Calculated properties

As2S2Se [R-3m, no. 166] by rev-vdW-DF2 → computed band gap 0.60 eV; vs observed: As2S2Se (amorphous): optical gap 1.79 eV (298 K, photon energy where absorption coefficient is about 8 cm-1, optical transmission)
double perovskite Sr2AlTaO6 by HSE06 → computed band gap 5.18 eV
Lu3GaN [Pm-3m], on the lattice of Sc3GaN by WC → computed band gap 0.00 eV
CoAsO4 [C2/m, no. 12], at a pressure of 2 GPa by evGW0@PBEsol → computed band gap 2.87 eV
Rb2KAt3 [P-3m1] by DD-r2SCANH → computed band gap 5.36 eV
TiIr [Cmmm], -0.75% biaxial strain in the (001) plane by HSE06 → computed band gap 0.00 eV; vs observed: unstrained TiIr (phase not stated): band gap 0 eV (a metal, no gap)
TiMoRuPt [Pmmm, no. 47] by HSE06 → computed band gap 0.00 eV
ordered ScTe0.5Se1.5 [P-4m2, no. 115] by PBEsol → computed band gap 0.00 eV
K2HgTe2 [I4/mmm, no. 139] by GW (G₀W₀@PBEsol) → computed band gap 2.82 eV
zinc-blende ZnSe [F-43m], +1% uniaxial strain along [110] by LDA → computed band gap 0.96 eV; vs observed: unstrained ZnSe (zincblende, F-43m): band gap 2.7 eV (298 K)
BaSrPtGe [R3m] by HSE06 → computed band gap 0.00 eV
CsLi2TeBr [I4mm, no. 107], with the lattice vectors of CsLi2TeCl by r2SCAN0 → computed band gap 4.43 eV
Mn2Ge [P6_3/mmc, no. 194], applied [0001]–[11-20] shear of +1.5% by HISS → computed band gap 0.00 eV
GeC2N4 [Pn-3m, no. 224], with the lattice vectors of SiC2N4 by DD-r2SCANH → computed band gap 7.86 eV
BaAg2Te2 [I4/mmm] by revTPSS → computed band gap 0.75 eV
MoN2 [P6_3/mmc, no. 194], +1.2% uniaxial deformation along [11-20] by r2SCAN+rVV10 → computed band gap 1.17 eV